Computed values

## gas-phase dissociative ionization e⁻ + Mo(CO)5(py) → Mo(CO)5 + pyridine⁺ + 2 e⁻, py: pyridine
B2GP-PLYP-D3(BJ)//ωB97X-D3(BJ) results
remark: not checked against measurements
thermochemical threshold energy at 0 K: 10.72 eV

## gas-phase dissociative ionization e⁻ + AsH(OiPr)2 → As(OiPr)2⁺ + H + 2 e⁻
CCSD(T)//ωB97X-D3(BJ) results
remark: not checked against measurements
thermochemical threshold energy at 0 K: 9.50 eV

## gas-phase ion-pair formation e⁻ + GeMe3(dmp) → GeMe2(dmp)⁺ + CH3⁻ + e⁻, dmp: 3-dimethylaminopropyl
PBE0-D3(BJ)//ωB97X-D3(BJ) results
remark: not checked against measurements
thermochemical threshold energy at 0 K: 7.44 eV

## gas-phase dissociative ionization e⁻ + SeMe(NiPr2) → SeMe + NiPr2⁺ (rearranged) + 2 e⁻
r²SCAN-D4//ωB97X-D3(BJ) results
remark: not checked against measurements
thermochemical threshold energy at 0 K: 6.48 eV

## gas-phase dissociative ionization e⁻ + BPhCl2 → BCl2 + Ph⁺ + 2 e⁻
r²SCAN-D4//ωB97X-D3(BJ) results
remark: not checked against measurements
thermochemical threshold energy at 0 K: 12.97 eV

## gas-phase ion-pair formation e⁻ + V(NHMe)4 → V(NHMe)3⁻ + NHMe⁺ (rearranged) + e⁻
ωB97M-V//ωB97X-D3(BJ) results
remark: not checked against measurements
thermochemical threshold energy at 0 K: 8.51 eV

## gas-phase ion-pair formation e⁻ + InMe2(NMe2) → InMe2⁻ + NMe2⁺ (rearranged) + e⁻
CCSD(T)//ωB97X-D3(BJ) results
remark: not checked against measurements
thermochemical threshold energy at 0 K: 7.22 eV

## gas-phase ion-pair formation e⁻ + Sn(nBu)Cl2 → Sn(nBu)Cl⁺ + Cl⁻ + e⁻
CCSD(T)//ωB97X-D3(BJ) results
remark: not checked against measurements
thermochemical threshold energy at 0 K: 7.00 eV

## dissociative electron attachment to Pt(OH)(N,N'-dimethylacetamidinate) in the gas phase, giving Pt(OH) + the N,N'-dimethylacetamidinate anion, Me-amd: N,N'-dimethylacetamidinato
B2GP-PLYP-D3(BJ)//ωB97X-D3(BJ) results
remark: not checked against measurements
thermochemical threshold energy at 0 K: 2.37 eV

## gas-phase ion-pair formation e⁻ + Co(CO)(NO)(PMe3) → Co(CO)(NO)⁻ + PMe3⁺ + e⁻
PBE0-D3(BJ)//ωB97X-D3(BJ) results
remark: not checked against measurements
thermochemical threshold energy at 0 K: 7.72 eV

## gas-phase dissociative electron attachment e⁻ + AlCl2(hmds) → AlCl(hmds)⁻ + Cl, hmds: bis(trimethylsilyl)amido
ωB97M-V//ωB97X-D3(BJ) results
remark: not checked against measurements
thermochemical threshold energy at 0 K: 3.24 eV

## gas-phase channel e⁻ + Mo(CO)5·C4H8O → Mo(CO)5⁺ + C4H8O + 2 e⁻, thf: tetrahydrofuran
r²SCAN-D4//ωB97X-D3(BJ) results
remark: not checked against measurements
thermochemical threshold energy at 0 K: 9.62 eV

## the gas-phase dissociative electron attachment e⁻ + Pt(CO)3(py) → Pt(CO)3⁻ + pyridine, py: pyridine
B2GP-PLYP-D3(BJ)//ωB97X-D3(BJ) results
remark: not checked against measurements
thermochemical threshold energy at 0 K: -0.87 eV

## gas-phase dissociative electron attachment e⁻ + AlMe2(NC4H8) → AlMe(NC4H8)⁻ + CH3, ligand: pyrrolidino
r²SCAN-D4//ωB97X-D3(BJ) results
remark: not checked against measurements
thermochemical threshold energy at 0 K: 2.40 eV

## gas-phase dissociative ionization e⁻ + Co(C2Me2)(CO)2(NO) → Co(C2Me2)(CO)2⁺ + NO + 2 e⁻, C2Me2: 2-butyne
r²SCAN-D4//ωB97X-D3(BJ) results
remark: not checked against measurements
thermochemical threshold energy at 0 K: 9.00 eV

## the gas-phase dissociative ionization e⁻ + Si(iBu)F3 → SiF3⁺ + iBu + 2 e⁻
CCSD(T)//ωB97X-D3(BJ) results
remark: not checked against measurements
thermochemical threshold energy at 0 K: 13.32 eV